According to B2GP-PLYP-D3(BJ)//ωB97X-D3(BJ), the gas-phase dissociative ionization e⁻ + Mo(dmae)2 → Mo(dmae)⁺ + dmae + 2 e⁻ (dmae: 2-dimethylaminoethoxo) (remark: not checked against measurements; a ground state's spin is unsure) has a thermochemical threshold E_th(0 K) of 10.62 eV.